Computed values

BaPbTiSnO6 (P42/mmc) | RPBE (remark: doubtful: it includes the strain energy of another functional's geometry) | energy relative to the ordered F-43m structure: 0.921 meV/atom